{"compound": "adsorbate-free Pt (111) facet", "system": "surface Pt atom (bonded to 9 Pt, and to Cl and Ti of the adsorbate; 0.1 Å above the adsorbate-free surface's top heavy atom; one of 2 alike) beside the adsorbed product of the step TiCl4 → TiCl3* + Cl*, θ = 0.94 nm⁻²", "method": "r²SCAN ΔSCF on r²SCAN+rVV10 geometries", "remark": "its lab check passed, but had no case like this; the program warned about the relaxation's electronic state; the product may have lower forms", "core-level Pt 4f7/2 binding energy (from the Fermi level, calibrated to one measured line) [eV]": 70.86, "core-level Pt 4f7/2 binding-energy shift (relative to the substrate's own line) [eV]": -0.20, "initial-state part of the Pt 4f7/2 shift (relative to the substrate's own line) [eV]": -0.30, "final-state (screening) part of the Pt 4f7/2 shift (relative to the substrate's own line) [eV]": 0.10}